Q: What does DFT-PBEsol give for monoclinic P4PdZn (space group Pc) (-3% uniaxial strain along [001])?
A: The maximum distance from P to its first-shell neighbors is 2.408 Å and the average transverse strain is 0.793 %.

Q: What does TPSS give for tetragonal Hf2N3Ti (space group I4/mmm)?
A: The DOS within ~0.2 eV of E_F is 0.335 states/eV per atom.

Q: What does rSCAN give for cubic AsAu4In (space group F-43m) (remark: doubtful)?
A: The DOS within ~0.2 eV of E_F is 0.352 states/eV per atom.

Task: estimate the PBEsol0 result for beta-ClHfN.
Answer: computed electronic band gap 3.9 eV
Experiment gives ClHfN (R-3m) a band gap of 3.5 eV (β, indirect, approximate).